Al (Fm-3m)
functional: DFT (PBE)
density of states within about 0.2 eV of the Fermi level: 0.403 states/eV per atom
shear modulus (Hill average): 28.21 GPa
Young's modulus (Hill average): 75.68 GPa
Poisson's ratio (Hill average): 0.342
longitudinal speed of sound in a polycrystal: 6.552 km/s
transverse speed of sound in a polycrystal: 3.215 km/s
measured: shear modulus 27 GPa (99.5% pure), Young's modulus 70 GPa (thin rod), Poisson's ratio 0.34 (pure, soft), longitudinal speed of sound 6.4 km/s (plate (bulk) velocity), transverse speed of sound 3.04 km/s (approximate)

LaCu2Si2 (#139), +4.5% strain along [110], no Poisson relaxation
functional: DFT-LDA
density of states within about 0.2 eV of the Fermi level: 0.303 states/eV per atom
energy relative to the unstrained cell: 18.86 meV/atom
uniaxial stress, positive in tension: 7.679 GPa

PbFCl-type BaFI, [110] axis strained uniaxially by -1.5%
functional: DFT (PBE)
lowest optical phonon at the zone centre (negative if imaginary): 53.72 cm⁻¹
mean electronic relative permittivity: 3.554
long-wavelength refractive index (mean over directions): 1.885

cubic potassium antimonide (#225), using the K3Bi cell parameters
functional: GW (G0W0@PBEsol)
computed smallest direct gap: 1.256 eV
measured: K3Sb (cubic, Fm-3m): band gap 1.4 eV (p-type)

PtAl (#123)
functional: DFT (PBEsol)
density of states within about 0.4 eV of the Fermi level: 0.337 states/eV per atom

Mo2As3 (#12)
functional: DFT (PBEsol)
volume: 16.9 Å³/atom

L12 Ni3Ge (Pm-3m)
functional: AM05
remark: without LO-TO splitting
highest zone-center phonon frequency: 302 cm-1

Ba2HfZrO6 (#123)
functional: DFT (PBE)
volume: 15.0 Å³/atom

HoNi2Ge (#62)
functional: DFT (PBE)
lattice constant a: 7.086 Å
lattice constant b: 6.501 Å
lattice constant c: 5.476 Å

Sr2GaTaO6 (I4/m), -1% biaxial strain in the (001) plane
functional: DFT (PBE)
computed band gap: 4.11 eV

CoPdF4 (Cmmm), +0.5% biaxial strain in the (001) plane
functional: CHGNet 0.3.0 (machine-learned potential)
energy relative to the unstrained cell: 0.118 meV/atom
mean in-plane stress, positive in tension: 0.318 GPa

Sr2HfTiO6 (#25), (010) plane strained biaxially by +3%, remaining dimensions unchanged
functional: r2SCAN+rVV10
remark: doubtful
hole mass (harmonic mean over directions): 1.401 m_e